First-principles data

HSE06 gives CuRu₄Ta₃ (space group Pmmm) a formation energy of -0.5 eV/atom.
r2SCAN predicts that Ga3AlN2As2 (space group Cm) has a formation energy of -0.4 eV/atom.
TPSS gives CsHS₃ (space group P2₁) a formation energy of -0.5 eV/atom.
HSE06 predicts that Hg₂S₂Se₃Zn₃ (space group R3m) (remark: doubtful: it includes the strain energy of another functional's geometry) has a formation energy of -0.6 eV/atom.
SevenNet-0 (machine-learned potential) gives Na2SiTeO6 (space group R3) a formation energy of -1.8 eV/atom.
HSE06 predicts that NiRuTiW (space group Pmmm) has a formation energy of -0.1 eV/atom.
PBEsol gives Cl₂ILi (space group R3̄m) (remark: doubtful: it relaxed to a cell whose proportions differ from the given one's by over 8%) a formation energy of -0.9 eV/atom.
WC gives Cl₆Na₂Ti (space group P3̄m1) (remark: doubtful: it includes the strain energy of another functional's geometry) a formation energy of -1.7 eV/atom.
HSE06 predicts that Tl3TaTe4 (space group I-43m) has a formation energy of -0.4 eV/atom.
PBEsol gives AcAlTe₂ (space group P2₁/m) a formation energy of -1.0 eV/atom.
PBEsol+D3(BJ) predicts that AsIn₆P₂Sb₃ (space group C2/m) (remark: doubtful: it includes the strain energy of another functional's geometry) has a formation energy of 0.0 eV/atom.
PBEsol gives Al₃Au₂Y (space group P6/mmm) a formation energy of -0.6 eV/atom.
PBEsol predicts that BeSeTe₂Zn₂ (space group P3m1) has a formation energy of -0.5 eV/atom.
HSE06 gives Br₂Cl₄HfK₂ (space group I4/m) (remark: doubtful: it includes the strain energy of another functional's geometry) a formation energy of -2.0 eV/atom.
rev-vdW-DF2 predicts that N₂NbV (space group Pmm2) (superlattice with a 1 + 1 repeat) has a formation energy of -1.4 eV/atom.
PET-OMat-S (machine-learned potential) gives CuSe₂W (space group P6₃mc) a formation energy of 0.0 eV/atom.
r2SCAN predicts that Ge₂SiTa₃Ti₃ (space group P6̄2m) has a formation energy of -0.6 eV/atom.
WC gives Ba₃Pb₂S₆Sn (space group C2) a formation energy of -1.5 eV/atom.
HSE06 predicts that SrLa2S2F4 (space group I4/mmm) has a formation energy of -3.6 eV/atom.
r²SCAN+D3(BJ) predicts that Ta4AuC2S (space group P-6m2) has a formation energy of -0.7 eV/atom.
optB86b-vdW predicts that Re₃S₅Te (space group Cm) (remark: doubtful: it includes the strain energy of another functional's geometry) has a formation energy of -0.4 eV/atom.
SevenNet-l3i5+D3(BJ) (machine-learned potential) gives As₂BaGeO₈ (space group C2/m) a formation energy of -1.8 eV/atom.
AM05 gives CsRbCdZnF6 (space group F-43m) a formation energy of -2.5 eV/atom.
r²SCAN+rVV10 predicts that NbV3O10 (space group Pm) (remark: doubtful: it includes the strain energy of another functional's geometry) has a formation energy of -2.6 eV/atom.